Calculated properties

Within PBE, the (111) facet of Si (6.3 Å film, hydrogen-capped) is found to have a distance between the film's outermost nuclei other than H of 3.887 Å and a shortest distance between two atoms other than H of 2.361 Å.

The (110) surface of zinc-blende SiGe (F-43m) (7.9 Å film, hydrogen-capped) was studied in PBE, where its distance between the film's outermost nuclei other than H equals 5.870 Å and its shortest distance between two atoms other than H equals 2.405 Å.

The (10-11) facet of SiSn (R-3m, No. 166) (14.3 Å film, hydrogen-capped) was studied in PBEsol, where its distance between the film's outermost nuclei other than H equals 13.43 Å and its shortest distance between two atoms other than H equals 2.378 Å.

The (11-20) facet of SnGe (P3m1, No. 156) (6.5 Å film, hydrogen-capped) was studied in PBEsol, where its distance between the film's outermost nuclei other than H equals 4.638 Å and its shortest distance between two atoms other than H equals 2.462 Å.

Within r2SCAN, the (0001) facet of 4H-Ge (P63/mmc, No. 194) (20.0 Å film, hydrogen-capped) is found to have a distance between the film's outermost nuclei other than H of 17.15 Å and a shortest distance between two atoms other than H of 2.441 Å.

The (110) facet of zinc-blende SnC (F-43m, No. 216) (7.2 Å film, hydrogen-capped) was studied in PBE, where its distance between the film's outermost nuclei other than H equals 5.375 Å and its shortest distance between two atoms other than H equals 2.174 Å.

Within PBE, the (11-20) surface of SnSi3 (P3m1) (10.1 Å film, hydrogen-capped) is found to have a distance between the film's outermost nuclei other than H of 8.441 Å and a shortest distance between two atoms other than H of 2.373 Å.

Within PBEsol, the (110) facet of cubic diamond (C) (5.0 Å film, hydrogen-capped) is found to have a distance between the film's outermost nuclei other than H of 3.725 Å and a shortest distance between two atoms other than H of 1.517 Å.

Within r2SCAN, the (11-20) facet of SnGeSi (P3m1, No. 156) (8.3 Å film, hydrogen-capped) is found to have a distance between the film's outermost nuclei other than H of 6.449 Å and a shortest distance between two atoms other than H of 2.389 Å.

The (11-20) facet of Si2GeSn (R3m, No. 160) (4.1 Å film, hydrogen-capped) was studied in PBEsol, where its distance between the film's outermost nuclei other than H equals 2.107 Å and its shortest distance between two atoms other than H equals 2.338 Å.

The (11-20) surface of Ge2Si (P3m1) (4.0 Å film, hydrogen-capped) was studied in PBEsol, where its distance between the film's outermost nuclei other than H equals 1.970 Å and its shortest distance between two atoms other than H equals 2.384 Å.

The (100) facet of SnSi2 (I-4m2, No. 119) (8.3 Å film, hydrogen-capped) was studied in PBE, where its distance between the film's outermost nuclei other than H equals 6.298 Å and its shortest distance between two atoms other than H equals 2.362 Å.

The (010) facet of Sn2SiGe3 (Cm, No. 8) (8.5 Å film, hydrogen-capped) was studied in PBE, where its distance between the film's outermost nuclei other than H equals 6.455 Å and its shortest distance between two atoms other than H equals 2.412 Å.

Within PBEsol, the (11-20) facet of GeSi3 (P3m1, No. 156) (7.7 Å film, hydrogen-capped) is found to have a distance between the film's outermost nuclei other than H of 5.835 Å and a shortest distance between two atoms other than H of 2.346 Å.

Within LDA, the (11-20) facet of Ge3Si (R3m, No. 160) (9.8 Å film, hydrogen-capped) is found to have a distance between the film's outermost nuclei other than H of 7.889 Å and a shortest distance between two atoms other than H of 2.372 Å.

The (110) facet of 3C-SiC (F-43m, No. 216) (12.3 Å film, hydrogen-capped) was studied in PBE, where its distance between the film's outermost nuclei other than H equals 10.81 Å and its shortest distance between two atoms other than H equals 1.875 Å.

Within r2SCAN, the (11-20) facet of Ge3Sn (P3m1, No. 156) (6.2 Å film, hydrogen-capped) is found to have a distance between the film's outermost nuclei other than H of 4.270 Å and a shortest distance between two atoms other than H of 2.448 Å.

The (11-20) surface of SnSi5 (P3m1) (4.0 Å film, hydrogen-capped) was studied in PBE, where its distance between the film's outermost nuclei other than H equals 2.191 Å and its shortest distance between two atoms other than H equals 2.350 Å.

The (11-20) facet of SnGe5 (P3m1, No. 156) (4.2 Å film, hydrogen-capped) was studied in PBE, where its distance between the film's outermost nuclei other than H equals 2.203 Å and its shortest distance between two atoms other than H equals 2.459 Å.

Within PBE, the (100) surface of SnGeSi4 (Imm2) (8.1 Å film, hydrogen-capped) is found to have a distance between the film's outermost nuclei other than H of 6.168 Å and a shortest distance between two atoms other than H of 2.359 Å.

The (10-10) facet of lonsdaleite-type Sn (4.0 Å film, hydrogen-capped) was studied in PBEsol, where its distance between the film's outermost nuclei other than H equals 1.232 Å and its shortest distance between two atoms other than H equals 2.792 Å.

The (11-20) facet of SnSiGe2 (R3m, No. 160) (4.1 Å film, hydrogen-capped) was studied in PBEsol, where its distance between the film's outermost nuclei other than H equals 2.143 Å and its shortest distance between two atoms other than H equals 2.390 Å.

Within PBEsol, the (11-20) facet of Si3GeSn2 (P3m1, No. 156) (6.2 Å film, hydrogen-capped) is found to have a distance between the film's outermost nuclei other than H of 4.255 Å and a shortest distance between two atoms other than H of 2.341 Å.

Within PBEsol, the (100) facet of SnGe4Si (Imm2, No. 44) (4.1 Å film, hydrogen-capped) is found to have a distance between the film's outermost nuclei other than H of 2.111 Å and a shortest distance between two atoms other than H of 2.381 Å.